Computed values

Task: estimate the HSE result for iron replacing aluminum (FeAl) in wurtzite AlN [P63mc, no. 186] (charge 0, spin 5/2, about C3v symmetry, nucleus: Al with 4 N at 1.89 to 1.90 Å, 4.97 Å from the atom with the most spin).
Answer: ²⁷Al nuclear quadrupole coupling constant (NQCC) 1.91 MHz, EFG asymmetry parameter η 0.00, Voronoi spin population of the atom 0.001 electrons and p contribution to the site's PAW-sphere spin magnetisation 0.001 electrons

Task: estimate the PBEsol on HSE06 geometries result for osmium replacing aluminum (OsAl) in α-Al2O3 [R-3c, no. 167] (charge +2, spin 3/2, about C3 symmetry, nucleus: Al with 6 O at 1.80 to 2.07 Å, 2.9 Å from the atom with the most spin, mean of 3 alike).
Answer: ²⁷Al nuclear quadrupole coupling constant (NQCC) -3.47 MHz and Voronoi spin population of the atom 0.006 electrons